Formula  Symmetry  System  Functional  Remark  Result  experiment
Zr2PdAl3  P63/mmc  (10-10) surface, 13.9 Å film  HSE  doubtful: it includes the strain energy of another functional's geometry  surface energy 1.77 J/m2  -
trigonal Se  P3121  Sb substituting for Se, 1 in 27  r²SCAN+D3(BJ)  -  lattice constant a 4.293 Å; lattice constant c 5.058 Å; mean distance from the doped site to its 2 nearest neighbours 2.619 Å; change in volume per atom -1.404 %  -
SrCaHgP2  Cmc2_1  -  GGA-PBEsol  -  volume 24.0 Å³/atom  -
Mg3LaAl8  P3m1  Ge-on-Al substitution (site 1 of 4), dopant: Ge, 4.17%  r²SCAN+SOC  -  density of states within about 0.4 eV of the Fermi level 0.394 states/eV per atom  -
BeSnSb2  I-42d  -  GGA-PBEsol  -  volume 27.7 Å³/atom  -
V7Co6  R-3m  -  MEAM (force field)  -  shear modulus (Hill average) 69.52 GPa; Young's modulus (Hill average) 183.3 GPa; elastic constant C11 295.7 GPa; elastic constant C12 148.1 GPa; elastic constant C13 100.0 GPa; elastic constant C33 244.1 GPa  -
CdSnBiSb  I212121  -  r²SCAN  -  formation energy -0.02 eV/atom  -
YB6  Pm-3m  Mg-on-Y substitution, site fraction 1/8  optB86b-vdW  -  density of states within about 0.4 eV of the Fermi level 0.123 states/eV per atom  -
BaZrF6  Cmme  (110) surface, 9.5 Å film  HSE03  -  calculated smallest direct gap 8.283 eV  -
Ge3AsP2  C2/m  two-dimensional crystal, 2 monolayers  rVV10  doubtful  mean electron effective mass 0.32 m_e  -
ZnAl2O4 spinel  Fd-3m  -  r²SCAN  -  lattice constant a 8.081 Å  a = 8.089 Å (spinel, powder)
WRh  P4/mmm  -  PET-OMAD-S (machine-learned potential)  -  volume 14.4 Å³/atom  -
LiInI4O12  -  Ge-on-I substitution (site 2 of 2) in a sheet, site fraction 1/8  r²SCAN+D3(BJ)-ATM  -  net spin moment of the cell 1 μB; largest spin moment on one atom 0.375 μB  -
Ge4SSeTe2  R3m  I substituting for Te (site 1 of 2), 1 in 8  GGA-PBEsol  -  calculated widest gap near the Fermi level 0.265 eV; calculated gap between filled and empty levels 0.000 eV  -
gamma-Ba4Ta2O9  P6_3/m  -  r²SCAN  -  formation energy -3.27 eV/atom  -
Cs2AlF5  P4/mmm  -  r²SCAN  -  formation energy -3.53 eV/atom  -